DFT results

PBEsol on HSE06 geometries predicts that interstitial hydrogen (Hᵢ) in θ-Al₂O₃ (charge 0, spin 1/2, about Cs symmetry, nucleus: Al with 6 O at 1.85 to 2.01 Å, 4.01 Å from the atom with the most spin, mean of 2 alike) (remark: this charge is never the stable one; the isotropic part lacks core polarization) has an isotropic ²⁷Al hyperfine coupling a of 22.1 MHz and an axial ²⁷Al hyperfine coupling b (A∥ = a + 2b) of 1.41 MHz.